Compound & System & Method & Remark & Result \\
\hline
HBr adsorbate on β-phase Si$_{3}$N$_{4}$(0001) with 6.0 Si-H and 6.0 NH nm⁻² & not dissociated, surface concentration 0.67E14 cm-2 & HSE06-D3//r²SCAN+rVV10 & not checked against measurements; at best metastable, as a reacted form is lower in r2SCAN+rVV10 & E$_{ads}$ (negative for stable adsorption) -0.38 eV \\
amorphous Ga-Zn mixed oxide with a molar Ga-to-Zn ratio of 1:1 & O atom (bonded to 1 Ga and 3 Zn; 2.76 Å from the defect) at interstitial H (charge -1; as H on metal; nearest metals Zn at 1.7 Å, Zn at 1.7 Å, Zn at 2.8 Å, Zn at 3.1 Å and Ga at 3.2 Å) & LAK on r²SCAN geometries & such values missed their lab check; a learned potential made the glass; usually not the lowest form at this charge & ¹⁷O quadrupole coupling C_Q (eQV_zz/h) 2.95 MHz \\